transition-state theory on r2SCAN+rVV10 gives trichloro(cyclopentadienyl)hafnium adsorbed on a full inhibitor layer of acetic acid (bound by AcOH + OH* → C2H3O2* + H2O; 6.7 per nm²), less one molecule per cell, on non-crystalline HfO2 with 6.7 surface OH groups per square nanometer (1.19 nm² periodic slab model) (remark: not checked against measurements; one patch of a glass that a learned potential made; with estimated vibrations) an activation energy of non-dissociative desorption at 250 °C (Arrhenius) of 1.18 eV, a log10 of the prefactor of molecular desorption in s⁻¹ at 250 °C of 18.8, a log10 of the first-order rate constant for molecular desorption in s⁻¹ at 150 °C of 4.7, a log10 of the first-order rate constant for molecular desorption in s⁻¹ at 250 °C of 7.4 and a log10 of the first-order rate constant for molecular desorption in s⁻¹ at 350 °C of 9.2.
transition-state theory on r2SCAN+rVV10 predicts that the reaction [C6H9]* + RuO4 → [C6H9]O2RuO2* at a full inhibitor layer of 1-hexyne (bound by BuCCH → C6H9* + ½ H2; 5.6 per nm²) on bare TiN(100) (1.78 nm² cell, gas at 10 Pa) (remark: not checked against measurements; from a constrained structure, not a true saddle; its electronic state is in doubt; other bonds change too; the adsorbed precursor is ionized, so this holds only at about one per cell; the rate leaves out the wait in a deeper state, so may be far too fast; the top may be a constrained point on the way into the layer; with estimated vibrations) has a log₁₀ of the net reaction rate per surface site (s⁻¹) at 150 °C, side reactions ignored of 4.3, a log₁₀ of the net reaction rate per surface site (s⁻¹) at 250 °C, side reactions ignored of 4.2 and a log₁₀ of the net reaction rate per surface site (s⁻¹) at 350 °C, side reactions ignored of 4.2.
transition-state theory on optB88-vdW//r2SCAN+rVV10 predicts that the reaction [C8H18O3P]* + Ru(tmm)(CO)3 → [C8H18O3P]Ru(tmm)(CO)2* + CO (Ru(tmm)(CO)3 = tricarbonyl(trimethylenemethane)ruthenium) at a full inhibitor layer of octylphosphonic acid (bound by OctPO3H2 + OH* → PC8H18O3* + H2O; 4.1 per nm²) on non-crystalline SiO2 with 4.1 surface OH groups per square nanometer (A = 1.45 nm², P = 10 Pa) (remark: not checked against measurements; from a constrained structure, not a true saddle; one patch of a glass that a learned potential made; the final products' energy is unknown; the slab has a lower form; with estimated vibrations) has a log₁₀ of the net reaction rate per surface site (s⁻¹) at 150 °C, side reactions ignored of -45.5, a log₁₀ of the net reaction rate per surface site (s⁻¹) at 250 °C, side reactions ignored of -37.1 and a log₁₀ of the net reaction rate per surface site (s⁻¹) at 350 °C, side reactions ignored of -31.4.
transition-state theory on r2SCAN+rVV10 gives WF6 adsorbed on a full inhibitor layer of acetic acid (bound by AcOH → C2H3O2* + ½ H2; 7.4 per nm²), less one molecule per cell, on clean W(110) (A = 1.48 nm², P = 10 Pa) (remark: not checked against measurements; the adsorbed precursor is ionized, so this holds only at about one per cell; with estimated vibrations) a lg θ_eq for molecular adsorption at 400 °C, with no reactions considered of -4.1.
transition-state theory on optB88-vdW//r2SCAN+rVV10 gives the reaction HfCp(NMe2)3 → Hf(C5H5)(NMe2)2* + NMe2* (HfCp(NMe2)3 = (cyclopentadienyl)tris(dimethylamido)hafnium) at a full inhibitor layer of octylphosphonic acid (bound by OctPO3H2 → PC8H18O3* + ½ H2; 5.4 per nm²) on clean Cu(111) (A = 1.48 nm², P = 10 Pa) (remark: not checked against measurements; a structure isn't fully relaxed; a surface atom is drawn up, over an unknown barrier; from a constrained structure, not a true saddle; its electronic state is in doubt; with estimated vibrations) an Arrhenius activation energy E_a with the adsorbed state as initial state, T = 250 °C of 3.92 eV, a lg(k/s⁻¹) for the reaction starting from the adsorbed state, 250 °C of -27.9 and a log10 of the reactive uptake coefficient at 250 °C of -40.6.